{"formula": "Si(100)-(2×1) surface with one OH and one H per dimer and all OH groups aligned on one side of the row", "case": "reaction O-[C3H9Si]* + Ru(EtCp)2 → O-Ru(EtCp)* + [C3H9Si]EtCp (Ru(EtCp)2 = bis(ethylcyclopentadienyl)ruthenium) at a full inhibitor layer of (dimethylamino)trimethylsilane (bound by SiMe3(NMe2) + H* → SiC3H9* + C2H7N; 3.4 per nm²), 1.18 nm² cell", "xc": "rev-vdW-DF2//r2SCAN+rVV10", "remark": "not checked against measurements; from a constrained structure, not a true saddle", "transition-state energy (relative to the separated reactants) [eV]": 6.05}
{"formula": "one hydrogen atom at an oxygen vacancy site in a-InGaZnO4 (cooling rate of 3 K/ps)", "case": "mean over sites", "xc": "HSE06 (relaxed in HSE06)", "remark": "a learned potential made the glass; not checked against measurements; in r2SCAN it would probably ionise first at some sites", "lowest single-hop barrier (charge +1, H moves among the metals) [eV]": 1.73, "lowest single-hop barrier (charge +1, from H on metal to a hydroxyl) [eV]": 1.35}
{"formula": "the gas-phase dissociative ionization e⁻ + InCl3(NMe3) → InCl3 + NMe3⁺ + 2 e⁻", "xc": "r2SCAN-D4//ωB97X-D3(BJ)", "remark": "not checked against measurements", "thermochemical threshold energy at 0 K [eV]": 9.01}
{"formula": "vacuum-separated HfO2 (001) slab containing 6 cation layers and constructed from the monoclinic structure (space group P21/c)", "case": "with 1 × (O added as a peroxide) on each face per 26 Å² cell", "xc": "one-shot HSE06 on r2SCAN+rVV10 orbitals and geometries", "remark": "not checked against measurements; the k-mesh can miss a band edge", "ionisation energy (mean of both faces) [eV]": 8.16, "electron affinity (mean of both faces) [eV]": 2.98, "calculated band gap (counting any surface states) [eV]": 5.18}
{"formula": "hydroxylated α-cristobalite SiO2(101) (single silanols, 4.9 OH/nm²)", "case": "O atom (in C4H10AlO4; bonded to H and O) of the adsorbed product of the step O-AlMe(OiPr)* + O3 → O-AlMe(OCMe2-OOOH)* (earlier: AlMe2(OiPr) monomer binds at O-H and loses Me as CH4), coverage 0.61 per nm²", "xc": "r2SCAN ΔSCF on r2SCAN+rVV10 geometries", "remark": "its lab check passed, but had no case like this; the product may have lower forms; less sure, as electrons probably drifted into a level that the hole pulls down", "core-level O 1s binding energy (from the vacuum level of the adsorbate-free surface, calibrated to one measured line) [eV]": 539.17, "core-level O 1s binding-energy shift (relative to the substrate's own line) [eV]": 1.19, "final-state (screening) part of the O 1s shift (relative to the substrate's own line) [eV]": -0.09}
{"formula": "one Y atom on a free-standing 1H-TaS2 sheet with an isolated Ta vacancy", "case": "where it lands", "xc": "rev-vdW-DF2", "Bader charge of Y [e]": 1.83, "Hirshfeld moment of Y [μB]": 0.00, "net spin moment [μB]": 0, "shortest Y-S distance [Å]": 2.49}
{"formula": "the aqueous oxidation of the Si-Si bond of SiH(OH)-Si on an edge of a ten-atom cage cut from silicon and capped with H, as on a (100) face (a cluster model of silicon) by H2O2", "case": "3 further explicit waters, etchant at 1 mol/L, multistep oxidation", "xc": "LC-ωPBE-D3(BJ)/SMD//B3LYP-D4", "remark": "this method missed its lab check", "Gibbs energy of the reactant complex relative to the separated reactants (25 °C) [kJ/mol]": 23.6, "Gibbs energy of the first intermediate relative to the separated reactants (adduct, 25 °C) [kJ/mol]": 76.6, "Gibbs energy of the second transition state relative to the separated reactants (H transfer, 25 °C) [kJ/mol]": 83.9, "Gibbs energy of the second intermediate relative to the separated reactants (adduct, 25 °C) [kJ/mol]": 83.9, "Gibbs energy of the third transition state relative to the separated reactants (Si-O forms, Si-Si breaks, O-O breaks and 3 H transfers, 25 °C) [kJ/mol]": 105.7, "Gibbs energy of the product complex relative to the separated reactants (25 °C) [kJ/mol]": -475.8}
{"formula": "bare Ru(0001) slab", "case": "tetrakis(dimethylamido)hafnium adsorbed on a full inhibitor layer of bis(dimethylamino)dimethylsilane (bound by SiMe2(NMe2)2 → SiC6H17N2* + ½ H2; 1.9 per nm²), 1.57 nm² cell", "xc": "r2SCAN+rVV10", "remark": "not checked against measurements", "molecular adsorption energy (negative if bound) [eV]": -0.74}
{"formula": "gaseous Si(OEt)4", "case": "name: tetraethoxysilane (TEOS)", "xc": "B2GP-PLYP-D3(BJ)//ωB97X-D3(BJ)", "remark": "not checked against measurements", "vertical ionization energy [eV]": 9.95, "adiabatic ionization energy [eV]": 9.36}
{"formula": "o-Hf0.25Zr0.75O2 (Pca2₁, polar) with 1.56% of O sites vacant and uncompensated", "case": "stress-free, one quasi-random Zr24Hf8O63 cell, uniform polarization reversal with the polar and spacer layers swapping roles", "xc": "r2SCAN+rVV10", "volume per cation site (at the transition state) [Å³]": 33.72, "calculated band gap (at the transition state) [eV]": 1.62}
{"formula": "reaction CH2CH(C)O* + O* → CHCH(C)O* + OH* on the Rh(211) surface", "xc": "optB88-vdW//rev-vdW-DF2", "remark": "not checked against measurements", "reaction energy (each species adsorbed separately) [eV]": 0.14}
{"formula": "orthorhombic Hf0.5Zr0.5O2 sandwiched between two TiN(111) electrodes", "case": "O atom (bonded to 2 Zr at 2.13 to 2.20 Å and 2 Hf at 2.15 to 2.23 Å; 3.6 Å into the orthorhombic Hf0.5Zr0.5O2 from the electrode's outer plane that the polarization points towards) in a stack", "xc": "DFT-r2SCAN", "remark": "one small model of the interface; the stack's own moments are left out", "Bader charge of O (ground state) [e]": -1.39}
{"formula": "gas-phase reaction GaH2(OtBu) → GaH2(OH) + Me2C=CH2", "xc": "r2SCAN-D4//PBE0-D3(BJ)", "remark": "not checked against measurements", "reaction enthalpy at 298 K [kJ/mol]": 59.7}
{"formula": "gaseous SiF2(OSiH3)", "case": "name: difluoro(siloxo)silicon", "xc": "ωB97M-V without VV10//ωB97X-D3(BJ)", "dipole moment [D]": 2.00}
{"formula": "bare RuAl(110)", "case": "F atom (bonded to Ti, and to Ru of the surface) of intact adsorbed TiF4, coverage 1.00 per nm²", "xc": "RPBE ΔSCF on r2SCAN+rVV10 geometries", "remark": "not checked against measurements", "core-level F 1s binding-energy shift (relative to F bonded to Ti in gaseous TiF4, after adding the adsorbate-free surface's work function) [eV]": -4.11}
{"formula": "p(2×1)-O/Mo(110) (0.5 ML, threefold hollow)", "case": "Cl atom (in AlCl2; bonded to Al; Cl-Al 2.12 Å) of reacted AlCl3 (split into AlCl2 (on O) and Cl (on Mo)), coverage 0.89 per nm²", "xc": "PBEsol ΔSCF on r2SCAN+rVV10 geometries", "remark": "not checked against measurements; other products may be lower", "core-level Cl 2p3/2 binding-energy shift (relative to Cl bonded to Al in gaseous AlCl3, after adding the adsorbate-free surface's work function) [eV]": -2.33}